{"formula": "Mo2Se3S", "sg": "P-6m2, #187", "xc": "r2SCAN+rVV10", "enthalpy of formation [eV atom⁻¹]": -0.81}